compound; space group; case; theory; result
CuNb2Sb3; P-4m2; -1.5% uniaxial strain along [001]; MN12-SX; average DOS within approximately ±0.2 eV of the Fermi level 0.383 states/eV per atom
Pd₅SnGe; No. 123; -; r²SCAN; formation enthalpy -0.53 eV/atom